{"compound": "orthorhombic ordered GaP0.125As0.875", "space_group": "Fmm2", "method": "r2SCAN meta-GGA", "unit-cell parameter a [Å]": 7.976, "unit-cell edge length b [Å]": 15.94, "lattice parameter c [Å]": 11.27}
{"compound": "tetragonal Mo1 Nb14 Rh1", "space_group": "P4/mmm", "system": "W incorporated on the Nb sublattice (site 1 of 5), 1 of 28 replaced", "method": "r2SCAN meta-GGA", "unit-cell parameter a [Å]": 6.521, "lattice parameter c [Å]": 6.546, "mean dopant–neighbour distance over the 8 closest atoms [Å]": 2.805, "change in average atomic volume [%]": -0.406}
{"compound": "La6Rh4Pd", "space_group": "I-42m", "system": "Ni substituting for Pd, 1 in 4", "method": "r2SCAN meta-GGA", "unit-cell parameter a [Å]": 5.790, "lattice parameter c [Å]": 16.72, "mean dopant–neighbour distance over the 8 closest atoms [Å]": 2.791, "change in average atomic volume [%]": -0.504}
{"compound": "Sn4SbAs2", "space_group": "I-42m", "method": "r2SCAN meta-GGA", "unit-cell parameter a [Å]": 5.841, "lattice parameter c [Å]": 12.54, "ρ_calc [g/cm^3]": 5.794, "mean nearest-neighbor separation [Å]": 2.746, "shortest interatomic distance [Å]": 2.712}
{"compound": "rhombohedral Rh2 Sr3 Zn1", "space_group": "R-3c", "method": "r2SCAN meta-GGA", "unit-cell parameter a [Å]": 8.774, "lattice parameter c [Å]": 14.93}
{"compound": "hexagonal As1 Fr1 Sn1", "space_group": "P6_3mc", "method": "r2SCAN meta-GGA", "unit-cell parameter a [Å]": 4.256, "lattice parameter c [Å]": 14.29, "ρ_calc [g/cm^3]": 6.174, "mean nearest-neighbor separation [Å]": 3.050, "shortest interatomic distance [Å]": 2.766}
{"compound": "CaScBi2", "space_group": "R-3m", "system": "Sn substituting for Bi, 1 in 14", "method": "r2SCAN meta-GGA", "unit-cell parameter a [Å]": 4.441, "lattice parameter c [Å]": 21.79, "mean dopant–neighbour distance over the 6 closest atoms [Å]": 3.080, "change in average atomic volume [%]": 1.724}
{"compound": "monoclinic I1 Na1 O6 Pb2", "space_group": "P2_1/c", "system": "Se incorporated on the O sublattice (site 1 of 3), 1 of 24 replaced", "method": "HSE06 hybrid DFT", "unit-cell parameter a [Å]": 5.996, "unit-cell edge length b [Å]": 5.799, "lattice parameter c [Å]": 10.42, "avg. dopant–NN distance [Å]": 2.506, "change in average atomic volume [%]": 6.125}